Simulation summary

According to DFT (LDA), Mg₆O₈Pb (#225) has a calculated smallest direct gap of 2.482 eV. According to DFT-PBEsol, N₂NbO₄Sr₂Ta (#103) (at a pressure of 2.5 GPa) has an electron effective mass m* of 0.52 m0. According to DFT-PBEsol, ZnSbP (P3m1) has an atomic volume of 19.5 Å^3/atom. According to DFT-PBEsol, 4H-Si has a bulk modulus B_0 of 94 GPa. When Si (diamond, Fd-3m) is measured, the bulk modulus is 98 GPa.